First-principles data

LC-ωPBE-D3(BJ)/SMD//B3LYP-D4 run on aqueous cleavage of the Si-O bond of Si(OSiH3)2(O⁻)-OSiH3 (a cluster model of SiO2 in an alkali) by HF2⁻, 1 M etchant, 3 more waters treated explicitly, associative channel (remark: this method missed its lab check; the change with temperature is unreliable; continuum solvation is poor at so high a charge) finished: log10(k_Eyring/s⁻¹) per bond at 80 °C with 1 mol/L etchant = 3.4
DFT (r2SCAN) run on sinoite (Si2N2O), iron hopping between interstitial positions, path: the lowest for long-range travel along one line, charge +2 (remark: not checked against measurements) finished: activation energy for migration = 0.64 eV, ΔV_m (> 0 if the migration barrier rises under compression) = 10.5 Å³
optB88-vdW//rev-vdW-DF2 run on HfBr4* + SiI3* → HfBr3* + SiBrI3* on Si-terminated HfSi(210), indexed in the b < c < a setting (remark: the same calculation in rev-vdW-DF2 missed its lab check; an adsorbate has partly split; close to its periodic image, so may depend on the cell's size; only an estimate, as no saddle converged; a reactant or product has no intact minimum) finished: E_a relative to separately adsorbed reactants = 0.58 eV
DFT (r2SCAN) run on AlN(0001):NH2(0.75 ML)+NH3(0.25 ML) on top Al atoms, recoil ejection of Al(NH2) from the surface, whole Al(NH2) group kicked along the outward surface normal, 3 Al–N bonds to the surface, group's Al atom 2.42 Å below the topmost atom, 1.00 nm² cell, 0 K (remark: not checked against measurements) finished: energy required to fully detach neutral Al(NH2) without re-optimisation of either fragment = 9.73 eV
rev-vdW-DF2 run on N(CH3)2 adsorbed on the Al/Cu-terminated (101) surface of θ-CuAl2 finished: smallest bond length between N of the adsorbate and Al of the surface = 1.90 angstrom, smallest bond length between N of the adsorbate and Cu of the surface = 2.10 angstrom, largest C-H bond length inside the adsorbate = 1.11 angstrom, carbon–nitrogen bond length in the adsorbate = 1.47 angstrom
DD-PBE0 run on interstitial F in amorphous In-Ga-Zn oxide (In:Ga:Zn = 3:1:1), at a site where it rests at charge -1 as a fluoride ion, with F bonded to In at 2.20 Å, In at 2.25 Å, Zn at 2.26 Å, Fermi level at the conduction band minimum, against ½F2 (remark: a learned potential made the glass; not checked against measurements; one site in one model) finished: defect formation energy E^f[X^q] for q = -1 = -2.98 eV
hybrid DFT (HSE06) run on 2H-MoSe2 in P6_3/mmc, No. 194, K_Mo center (remark: this charge state isn't settled) finished: d_NN(K–Se) at q = -2 = 2.79 angstrom, magnitude of the K displacement from its lattice site for defect charge -2 = 0.03 angstrom, d_NN(K–Se) at q = -5 = 2.77 angstrom, magnitude of the K displacement from its lattice site for defect charge -5 = 0.03 angstrom
r2SCAN+rVV10//rev-vdW-DF2 run on dissociation step N2H4(ad) → 2 NH2(ad) on Ir(111) initially covered with 3.1 × 10¹⁴ acac per cm², 1.61 nm² cell, acac: acetylacetonate (remark: not checked against measurements; the layer rearranges into a higher form than its reference, and a lower one may exist; the layer rearranges into a lower form than its reference; the layer has a lower arrangement that the search missed; the search may have missed a lower arrangement of the layer) finished: reaction energy E_rxn, non-interacting separate adsorbates = 0.10 eV
r2SCAN with HSE06 band edges run on InAl3As4 in P-43m, No. 215, Ti_i center, ordered phase of the alloy (remark: a lower state may be missing; less sure for a partly filled d or f shell; a charge may not be stable; an unsure finite-size correction) finished: transition level ε(+4/+3) measured from the VBM = 0.13 eV, transition level ε(+4/+3) measured down from the CBM = 2.02 eV, transition level ε(+3/+2) measured from the VBM = 0.17 eV, transition level ε(+3/+2) measured down from the CBM = 1.98 eV
TASK run on S on Si's site with added H near the interface of Si3N4 on Si(001), 3.3 Å into the Si from interface 1 (remark: one site in one model; includes a wider rearrangement of the stack; the same calculation in HSE06 missed its lab check) finished: +1/0 trap level above the silicon valence band edge = 0.33 eV, 0/-1 trap level above the silicon valence band edge = 0.80 eV
HISS run on zinc-blende InP in F-43m, Bi on In's site, net spin 0 μB at charge +2 and 1 μB at charge +1 (remark: from an extrapolated curve; such barriers missed their lab check, and real ones can be far lower) finished: classical electron trapping barrier from configuration-coordinate potential energy curves, defect charge +2 before capture = 0.96 eV
RPBE at r2SCAN's lattice run on rutile GeO2 in P4_2/mnm, No. 136, nearest-neighbor H_i–N_O pair, q = 0, point group Cs finished: H···O distance from the defect H atom to the nearest acceptor it points toward = 1.933 angstrom, d(N–H) at the defect = 1.025 angstrom
r2SCAN molecular dynamics run on bare Fe(100), recoil ejection of Fe from the surface, kick along the outward normal to the Fe atom, which has 9 Fe-Fe bonds to the surface and is outermost, 0.65 nm² cell at 0 K (remark: this method missed its lab check on differences between elements' cohesive energies; from the kinematics of one elastic head-on hit from behind, so not a sputtering threshold) finished: lowest helium ion kinetic energy that can impart the threshold recoil = 22.6 eV, lowest neon ion kinetic energy that can impart the threshold recoil = 7.23 eV, lowest argon ion kinetic energy that can impart the threshold recoil = 5.80 eV, lowest krypton ion kinetic energy that can impart the threshold recoil = 5.88 eV, lowest xenon ion kinetic energy that can impart the threshold recoil = 6.74 eV, minimum incident electron energy to transfer the threshold recoil energy = 128 keV
r2SCAN+rVV10 run on β-Si3N4(0001) surface terminated with 6.0 NH2 and 6.0 NH per nm², band of the twist of NH2 bonded to Hf and Si (mixed with the wag of NH2 bonded to Hf and Si; the higher in wavenumber of 2 such; one mode per cell) at the reacting site before the step N-HfCl(NH2)2* + NH3 → N-Hf(NH2)3* + HCl (earlier: HfCl4 binds at N-H and loses Cl as HCl, then NH3 replaces the grafted group's Cl with NH2, releasing HCl (twice)), simulation cell of 1.5 nm² (remark: not checked against measurements) finished: out-of-plane IR intensity per cell = 11 km/mol
LAK + defect scattering theory run on LiAl in Fd-3m, No. 227, rearranged defect that replaces one Al with C (remark: not checked against measurements; may depend on the cell's size; may not be converged with the cell's size) finished: dρ_0/dc (c → 0) = 494 μΩ cm per at.%
LAK ΔSCF on r2SCAN geometries run on In-Ga-O in the amorphous phase (In:Ga at. ratio 1:2), O atom (neighbours Ga at 1.80 Å (which has 4 O), In at 2.07 Å (4 O), Ga at 2.21 Å (4 O); 2.54 Å from the defect) at an O vacancy holding two H (charge 0; as two H on metals; the missing O was bonded to 2 In and 1 Ga; nearest metals Ga at 1.9 Å, Ga at 2.7 Å, In at 2.9 Å, Ga at 3.2 Å and In at 3.3 Å) (remark: not checked against measurements; a learned potential made the glass) finished: O 1s core-level binding energy shift relative to the O average in the defect-free film = -0.99 eV
DD-PBE0 on HSE06 geometries run on monoclinic HfO2 in P21/c, C on O's site next to La on Hf's site, charge 0, spin 1/2, on the O site with 4 Hf at a mean 2.20 Å, about C1 symmetry, nucleus: Hf with 6 O at 2.02 to 2.21 Å and 1 C at 2.49 Å, 2.49 Å from the atom with the most spin finished: local spin population from Voronoi analysis = 0.059 electrons
rev-vdW-DF2 run on reaction HF* → F* + H* on Si-terminated PtSi(011) (axes b < a < c) precovered with 5.7 F per nm², A = 1.58 nm² (remark: this method missed its lab check on clean surfaces' barriers; the surface itself rearranges; counts from the reactant's rearranged layer; the top may be too high, as its layer is in a higher form than the reactant's) finished: transition-state energy referenced to the vapour-phase reactant = 0.87 eV, E_TS(covered) − E_TS(clean), both relative to the gas phase = 0.83 eV
DFT (r2SCAN) run on N on O's site near the interface of amorphous SiO2 on amorphous InGaZnO4, 1.3 Å into the amorphous InGaZnO4 from interface 1 (remark: one site in one model; shallow levels aren't counted; includes a wider rearrangement of the stack; a lower state of another sort isn't counted; its depth differs with its charge) finished: stable charge state at the a-InGaZnO4 VBM = 5 e, stable charge state with the Fermi level at the conduction band minimum of a-InGaZnO4 = -1 e
DFT (PBEsol) run on a single Co adatom on one layer of pseudomorphic Ru on Rh(111) (remark: the added element's arrangement is assumed) finished: nearest Ru neighbor distance in the transition-state geometry of the most favorable hop = 2.26 angstrom, adatom z coordinate at the saddle point of the easiest hop, with the clean surface's topmost atom at z = 0 = 1.72 angstrom, QTAIM (Bader) charge at the saddle point of the lowest-barrier hop = 0.16 e, magnitude of the adatom's Hirshfeld spin moment at the transition state of the lowest-barrier hop = 1.83 Bohr magnetons
DFT (r2SCAN) run on Si vacancy defect near the (001) Si/Si2N2O interface, at a depth of 2.3 Å in the Si from interface 1, site bound to 4 Si, Fermi energy at the Si valence band edge, Si as reference state (remark: one site in one model; includes a wider rearrangement of the stack; not converged with the cell's size; not checked against measurements) finished: E^f (q = +2) = 2.76 eV
harmonic transition-state theory on optB88-vdW//rev-vdW-DF2 run on H atom transfer from adsorbed C2H5 to the Al-terminated NiAl(100) surface, leaving C2H4* (remark: the same calculation in rev-vdW-DF2 missed its lab check on barriers) finished: log10 of the rate constant of the forward reaction in s⁻¹ at 200 °C = 2.3, log10 of the rate constant of the forward reaction in s⁻¹ at 300 °C = 4.0, log10 of the rate constant of the forward reaction in s⁻¹ at 400 °C = 5.1, log10 of the backward rate constant in site⁻¹ s⁻¹ at 300 °C and unit coverages = -0.5
DFT (r2SCAN) run on Al7BN8 in Cm, Ru on Al's site, an ordered alloy, on the 4b site with 4 N neighbours at a mean 1.90 Å (remark: this charge state isn't settled) finished: d_NN(Ru–N) at q = -2 = 2.09 angstrom, magnitude of the Ru displacement from its lattice site for defect charge -2 = 0.48 angstrom, d_NN(Ru–N) at q = -3 = 2.10 angstrom, magnitude of the Ru displacement from its lattice site for defect charge -3 = 0.50 angstrom
r2SCAN+rVV10 run on initially bare 4H-SiC(11-20), after adsorbing 7.5 H per nm², reaction H(g) → H(surface), 1.07 nm² cell (remark: this method missed its lab check on metals) finished: integral reaction energy at this coverage, averaged from zero coverage = -3.62 eV
DFT (r2SCAN) run on Ga-Zn-O in the amorphous phase (Ga:Zn at. ratio 1:2), O atom (bonded to 1 Ga and 3 Zn; 3.22 Å from the defect) at an O vacancy with one H 2.1 Å away (charge +1; as H on metal; the missing O was bonded to 3 Ga; the metals nearest to the vacant site are Ga at 1.9 Å, Ga at 2.2 Å, Ga at 2.4 Å, Zn at 2.6 Å and Zn at 2.7 Å) (remark: such values missed their lab check; a learned potential made the glass) finished: ¹⁷O quadrupole coupling C_Q (eQV_zz/h) = 3.56 MHz, quadrupolar asymmetry = 0.85
TASK run on interstitial H close to the a-SiO2/(-201)-oriented β-Ga2O3 interface, 5.2 Å into the β-Ga2O3 from interface 2, bonded to 1 O at charge +1, bonded to 2 Ga at charge -1 (remark: one site in one model; the H stays a proton, with its electrons on the stack's own atoms; the same calculation in HSE06 missed its lab check) finished: effective correlation energy U_eff at charge state 0 = -1.81 eV
LAK on r2SCAN geometries run on amorphous InGaZnO4 cooled from the melt at 3 K/ps, O atom (bonded to 2 In and 2 Ga; 3.34 Å from the defect) at an O vacancy (charge 0; the missing O was bonded to 1 In, 1 Ga and 1 Zn; nearest metals Ga at 1.6 Å, Zn at 1.6 Å, In at 1.9 Å, Ga at 3.5 Å and Ga at 3.6 Å) (remark: such values missed their lab check; a learned potential made the glass) finished: ¹⁷O quadrupole coupling C_Q (eQV_zz/h) = 2.15 MHz
ωB97M-V//ωB97X-D3(BJ) run on the gas-phase oxidative addition CuCp + CH3CH2I → Cu(C2H5)CpI (remark: this method missed its lab check on transition metals' reaction enthalpies; a species has a lower, rearranged form) finished: enthalpy of reaction at 298 K = -75.6 kJ mol⁻¹, Gibbs free energy of reaction at 100 °C and 1 bar = -18.0 kJ mol⁻¹, Gibbs free energy of reaction at 200 °C and 1 bar = -1.7 kJ mol⁻¹, Gibbs free energy of reaction at 300 °C and 1 bar = 14.5 kJ mol⁻¹, Gibbs free energy of reaction at 400 °C and 1 bar = 30.7 kJ mol⁻¹
DFT (r2SCAN) run on Ga-Zn-O in the amorphous phase (Ga:Zn at. ratio 5:1), Zn atom (bonded to 4 O; 3.07 Å from the defect) at interstitial H (charge +1; as a hydroxyl; nearest metals Ga at 2.3 Å, Ga at 2.5 Å, Zn at 2.6 Å, Ga at 2.6 Å and Zn at 3.1 Å) (remark: not checked against measurements; a learned potential made the glass; without the cell's charged background, about 0.2 eV higher per unit of positive charge; with the core hole its sign may differ) finished: ΔE_B(Zn 1s, initial state) with respect to the pristine-film Zn average = -0.19 eV, initial-state ΔBE(Zn 1s) vs. the same atom without the defect = 0.15 eV
r2SCAN-D4//ωB97X-D3(BJ) run on initial complex of W(CH3)F5 with Al(CH3)3 on the gas-phase ligand-exchange pathway to W(CH3)2F4 + Al(CH3)2F, spin multiplicity 1 (remark: not checked against measurements) finished: enthalpy relative to the separated reactants at 298 K = -33.2 kJ mol⁻¹
PBEsol on HSE06 geometries run on MgO in Fm-3m, Li on Mg's site next to Sc on Mg's site, charge +1, spin 1/2, about Cs symmetry, nucleus: Sc with 6 O at 2.06 to 2.13 Å, part of the defect, 3.6 Å from the atom with the most spin (remark: not checked against measurements; HSE06, which gave the structure, may spread the hole too far) finished: C_Q(⁴⁵Sc) = 2.98 MHz
RPBE run on Pt_5 on W(110)-(2×1)-O (0.5 ML, threefold hollow sites), before reaction with the surface (remark: the same calculation in r2SCAN+rVV10 missed its lab check; a larger cell may hold a lower, longer shape; rests on an intact structure that is metastable against reacting with the surface; the flat form may be barely stable, or a saddle; the flat form isn't level) finished: relative energy of the upright or heaped isomer with respect to the flat-lying isomer = -0.26 eV